DFT results

Q: What does r2SCAN+U shifted to the HSE06 gap give for Tl2NiSnO6 (C2)?
A: The refractive index at long wavelengths is 2.36, the electronic permittivity is 5.58, the refractive index at 589 nm is 2.61, the birefringence at long wavelengths is 0.172, the birefringence at 589 nm is 0.212 and the onset of direct absorption at 1 per μm is 1.74 eV.

Q: What does r2SCAN+rVV10 give for K3NdHo2S6 (C2/m)?
A: The energy of formation is -2.18 eV/atom.